Computed values

Q: What does scalar-relativistic Hartree-Fock give for an isolated system of one neutral zirconium atom and one neutral osmium atom (lowest electronic state found, head-on collision, by centre-of-mass energy) (remark: not checked against measurements)?
A: The classical turning point at 300 eV is 0.945 Å, the classical turning point at 1000 eV is 0.712 Å and the classical turning point at 3000 eV is 0.522 Å.

Task: estimate the a collision-limit estimate on PBE0-D3(BJ) result for the gas-phase reaction InH3(OH2) → InH3 + H2O (remark: not checked against measurements).
Answer: upper bound on log10(k∞/s⁻¹) at 200 °C 10.8, upper bound on log10(k∞/s⁻¹) at 300 °C 11.5 and upper bound on log10(k∞/s⁻¹) at 400 °C 12.0

Q: What does r²SCAN ΔSCF on r²SCAN+rVV10 geometries give for an O atom (in CH3OS; bonded to S, and to Mo of the surface) of reacted MeSO3H (split into CH3OS (on Mo), O (on Mo) and OH (on Mo)) on clean Mo(110) surface (coverage 0.89 per nm²) (remark: its lab check passed, but had no case like this; other products may be lower)?
A: The O 1s BE (vs. E_F, one-point calibration to experiment) is 530.61 eV.

Task: estimate the r²SCAN result for hafnium on the boron site in Al7BN8 (No. 8) (an ordered alloy).
Answer: nearest-neighbour Hf–N distance, charge state +1 2.03 Å, off-centre displacement of the Hf atom at charge +1 0.17 Å, nearest-neighbour Hf–N distance, charge state 0 2.07 Å and off-centre displacement of the Hf atom at charge 0 0.32 Å

Task: estimate the HSE06 ΔSCF on r²SCAN+rVV10 geometries result for an O atom (bonded to C, and to Hf of the surface) of intact adsorbed HCOOH on fluorinated monoclinic HfO2(-111), with 18.3 F per nm² (coverage 0.76 per nm²) (remark: its lab check passed, but had no case like this; the surface is metastable, as it has a lower form; a bond of the surface opens).
Answer: O 1s core-electron binding energy (CEBE) from the adsorbate-free substrate's vacuum level on a scale anchored to one measured line 539.76 eV and E_B(O 1s) − E_B(substrate O 1s) 1.81 eV

Task: estimate the harmonic transition-state theory on rev-vdW-DF2 result for Ta(C2H5)I4* + H* → TaI4* + C2H6* on Al-terminated Al3Ta(110) (remark: this method missed its lab check on barriers).
Answer: log10 of the forward rate constant in s⁻¹ at 200 °C, per site at unit coverages 4.6, log10 of the forward rate constant in s⁻¹ at 300 °C, per site at unit coverages 6.0, log10 of the forward rate constant in s⁻¹ at 400 °C, per site at unit coverages 7.1 and log10 k_b (s⁻¹ per site, unit coverages) at 300 °C -9.1

Q: What does LAK ΔSCF on r²SCAN geometries give for a Ga atom (neighbours O at 1.83, 1.83 and 1.84 Å; H at 1.64 Å; nearest metal Zn at 2.93 Å; 1.64 Å from the defect) at an O vacancy holding one H (charge +1; as H on metal; the missing O was bonded to 1 Ga and 3 Zn; nearest metals Ga at 1.8 Å, Zn at 2.1 Å, Zn at 2.3 Å, Zn at 2.8 Å and Zn at 2.9 Å) in amorphous phase of InGaZnO4 (270 K/ps quench) (remark: not checked against measurements; a learned potential made the glass; without the cell's charged background, about 0.2 eV higher per unit of positive charge)?
A: The Ga 2p XPS binding energy shift vs. the mean over Ga atoms in the defect-free film is -0.17 eV.

Q: What does PBE0-D3(BJ)//ωB97X-D3(BJ) give for a ligand-exchange intermediate for RhCl(CO)2(g) + AlH(CH3)2(g) → RhH(CO)2(g) + Al(CH3)2Cl(g) (singlet, with both the old and the new bonds) (remark: not checked against measurements)?
A: The relative enthalpy at 298 K (vs. separated reactants) is -245.7 kJ/mol.

Q: What does harmonic transition-state theory on RPBE//rev-vdW-DF2 give for formation of cyclo[C(CCH)CCHCHCH]* and H* from cyclo[C(CCH)CHCHCHCH]* on the CoAl(110) facet with Al/Co termination?
A: The log10 k_fwd (s⁻¹) at 200 °C is 8.6, the log10 k_fwd (s⁻¹) at 300 °C is 9.5, the log10 k_fwd (s⁻¹) at 400 °C is 10.1 and the log10 k_b (s⁻¹ per site, unit coverages) at 300 °C is 7.4.

Q: What does rev-vdW-DF2//r²SCAN+rVV10 give for the reaction Al(NMe2)2* + F* → AlF(NMe2)2(g) at the added Al atom (originally bonded to 5 F) on α-AlF3(01-12) + 1 AlF3 (1.92 nm² cell) (remark: not checked against measurements)?
A: The energy to desorb the etch product is 3.64 eV.

Task: estimate the ωB97M-V without VV10//ωB97X-D3(BJ) result for gaseous LuBr (name: lutetium monobromide) (remark: not checked against measurements).
Answer: rotationally averaged electronic polarisability in the static limit 16.6 Å³

Task: estimate the r²SCAN result for the symmetric tilt boundary of a Σ5 (310)[001] fcc Ir bicrystal (remark: this method missed its lab check).
Answer: grain-boundary energy γ_GB 1.66 J/m² and V_xs/A 0.41 Å

Task: estimate the LDA result for perovskite BaTiO3 ((001) film clamped to the lattice of SrRuO3, space group P4mm, pseudocubic axes a ≤ b) (remark: not checked against measurements).
Answer: average polar displacement of Ti along a 0.000 Å, average Ti polar off-centering along b 0.000 Å and mean Ti polar displacement along the c axis 0.170 Å

Q: What does rev-vdW-DF2 give for gaseous RhC22H38N4 in the saturated vapor over solid Rh2(C11H19N2)4 (C11H19N2 has SMILES CC(C)(C)c1cc(C(C)(C)C)[n-]n1) (molecular crystal, space group C2/c, 2 formula units per primitive cell) (remark: this method missed its lab check on differences between like compounds; melting and decomposition are ignored; this method overstates metal-organics' vapor pressures, on average over tenfold; this functional's sublimation energies depend on the pseudopotentials)?
A: The molar fraction at a saturation vapour pressure of 1 Torr is 1e-09.

Q: What does r²SCAN give for the 28 In atoms in amorphous In-Ga-Zn oxide (In:Ga:Zn = 2:2:1) (defect-free, quenched sample 5) (remark: such values missed their lab check, which had only other elements; a learned potential made the glass)?
A: The overall mean magnitude of the ¹¹⁵In NMR quadrupolar coupling C_Q is 191 MHz, the mean absolute ¹¹⁵In quadrupolar coupling constant C_Q over the 16 sites coordinated by 5 O atoms is 210 MHz and the mean absolute ¹¹⁵In quadrupolar coupling constant C_Q over the 12 sites coordinated by 6 O atoms is 164 MHz.

Q: What does r²SCAN give for an In atom (bonded to 4 O and 1 H; to 5 O without the defect; 1.89 Å from the defect) at an O vacancy holding two H (charge +2; as one H on metal and a hydroxyl; the missing O was bonded to 2 In and 2 Zn; nearest metals Zn at 1.9 Å, In at 2.0 Å, In at 2.3 Å, Zn at 3.0 Å and Zn at 3.5 Å) in amorphous In-Zn oxide (In:Zn = 1:2) (remark: not checked against measurements; a learned potential made the glass; without the cell's charged background, about 0.2 eV higher per unit of positive charge; with the core hole its sign may differ)?
A: The In 1s binding energy shift in the initial-state approximation, relative to the In mean in the pristine film is 0.38 eV and the initial-state In 1s core-level shift (CLS) from the same atom's binding energy in the pristine structure is 0.68 eV.

Task: estimate the r²SCAN-D4//PBE0-D3(BJ) result for the gas-phase reaction SnH3(CF3) → SnH2 + CHF3 (remark: not checked against measurements).
Answer: molar enthalpy of reaction, Δ_rH_m, at 298 K 49.0 kJ/mol

Q: What does RPBE//rev-vdW-DF2 give for the elementary step CH3C(CH3)NH* → CH3C(CH3)N* + H* on Si-terminated MoSi2(10-11) (hexagonal phase)?
A: The activation energy from the adsorbed reactant is 0.97 eV and the apparent activation energy relative to the gas-phase reactant is 0.28 eV.

Task: estimate the scalar-relativistic LDA result for an isolated pair of neutral V and Zr atoms (lowest electronic state found, relative to the separate atoms) (remark: not checked against measurements).
Answer: E_int at R = 1.2 Å 34.68 eV, E_int at R = 1.3 Å 18.36 eV, E_int at R = 1.4 Å 8.237 eV, E_int at R = 1.5 Å 2.175 eV, E_int at R = 1.6 Å -1.508 eV and E_int at R = 1.8 Å -4.512 eV

Task: estimate the r²SCAN-D4//PBE0-D3(BJ) result for the gas-phase reaction Rh(allyl)(C2H4)2 → Rh(C2H4)2 + allyl (remark: not checked against measurements).
Answer: bond-breaking enthalpy at 298 K 255.6 kJ/mol

Task: estimate the RPBE//r²SCAN+rVV10 result for the reaction Zr* + 4 F* + 3 SiCl4(g) → Zr vacancy + ZrFCl3(g) + 3 SiFCl3(g) at a top Zr atom (originally bonded to 6 F) on amorphous ZrF4 model (1.39 nm² cell) (remark: r2SCAN+rVV10 missed its lab check on which materials etch; one site of one small amorphous model).
Answer: overall reaction energy per atom removed 0.67 eV

Task: estimate the HSE result for Ce on Zr's site in HfZrO4 (P21) (an ordered alloy) (remark: this charge state isn't settled).
Answer: nearest-neighbour Ce–O distance, charge state -2 2.20 Å and off-centre displacement of the Ce atom at charge -2 0.22 Å

Task: estimate the PBEsol + Landauer transport result for the Σ5 (430)/(100)[001] asymmetric tilt grain boundary in CsCl-type RhAl (remark: the same calculation in r2SCAN missed its lab check on pure metals' clean boundaries).
Answer: RA product 3.80 fΩ m², average electron reflection coefficient, incident from the (430) grain 61.1 %, average electron reflection coefficient, incident from the (100) grain 65.5 % and G/A (Landauer) 0.1665 ×10¹⁵ S/m²

Q: What does scalar-relativistic r²SCAN give for an isolated system of one neutral neon atom and one neutral potassium atom (lowest electronic state found, the interaction energy over the bare nuclei's repulsion) (remark: not checked against measurements)?
A: The Coulomb screening function at an internuclear distance of 1.5 Å is 0.00453, the Coulomb screening function at an internuclear distance of 1.6 Å is 0.00324, the Coulomb screening function at an internuclear distance of 1.8 Å is 0.00160, the Coulomb screening function at an internuclear distance of 2 Å is 0.000774, the Coulomb screening function at an internuclear distance of 2.2 Å is 0.000374 and the Coulomb screening function at an internuclear distance of 2.4 Å is 0.000189.

Q: What does CCSD(T)//PBE0-D3(BJ) give for the gas-phase reaction SbH2(NiPr2) → SbH3 + iPrN=CMe2 (remark: not checked against measurements)?
A: The one-step enthalpy of the transition state relative to the reactants at 298 K is 259.8 kJ/mol.

Task: estimate the transition-state theory on r²SCAN+rVV10 result for the reaction C5HF6O2* + H2O → Hhfac + OH* at a full inhibitor layer of hexafluoroacetylacetone (enol) (bound by Hhfac → C5HO2F6* + ½ H2; 2.5 per nm²) on clean Ru(0001) surface (1.57 nm² cell, gas at 10 Pa) (remark: this method missed its lab check on layers' densities and losses; includes a rearrangement of the surface; the loss may only thin the layer).
Answer: log10 of the net rate per site in s⁻¹ at 150 °C, ignoring competing reactions -10.6, log10 of the net rate per site in s⁻¹ at 250 °C, ignoring competing reactions -7.0, log10 of the net rate per site in s⁻¹ at 350 °C, ignoring competing reactions -4.5 and log10 of the net rate per site in s⁻¹ at 450 °C, ignoring competing reactions -2.7

Task: estimate the a collision-limit estimate on PBE0-D3(BJ) with Lindemann falloff result for the gas-phase reaction SiI2(CH3)2 → SiI(CH3)2 + I (remark: not checked against measurements).
Answer: log10 of the upper limit to the rate constant in s⁻¹ at 300 °C in 100 Pa of N2 -11.1

Task: estimate the r²SCAN+rVV10//rev-vdW-DF2 result for SiCl(CH3)3_ads on copper (111) (remark: the same calculation in rev-vdW-DF2 missed its lab check).
Answer: binding energy to the surface (negative if bound) -0.59 eV and E_form using CH4, SiH4, HCl and H2 gases as references -0.93 eV

Q: What does rev-vdW-DF2 give for the reaction CC(O)CHCO* → CHC(C)O* + CO* on Rh(211) (remark: not checked against measurements)?
A: The reaction energy relative to isolated adsorbed species, without coadsorbate interactions is -0.79 eV.

Task: estimate the r²SCAN-D4//ωB97X-D3(BJ) result for the gas-phase electron–MoO2Cl2 collision process yielding the MoOCl2⁺ fragment ion, a neutral O atom and 2 free electrons (remark: not checked against measurements).
Answer: E_th (thermochemical, 0 K) 15.37 eV

Task: estimate the r²SCAN on r²SCAN+rVV10 geometries result for a surface Co atom (bonded to 7 Si, and to C of the adsorbate; 0.5 Å below the adsorbate-free surface's top heavy atom) beside intact adsorbed CH2 on bare CoSi2(111) slab whose topmost trilayer is Si–Co–Si (coverage 0.91 per nm²).
Answer: Co Bader charge (ground state) -0.79 e and final-state partial charge on Co from Bader analysis, including the charge of the core hole -0.58 e

Q: What does r²SCAN+rVV10//rev-vdW-DF2 give for AlH3Cl_ads on cobalt (0001) (remark: the same calculation in rev-vdW-DF2 missed its lab check)?
A: The formation energy (reference species: Al(s), HCl(g), H2(g)) is -3.41 eV.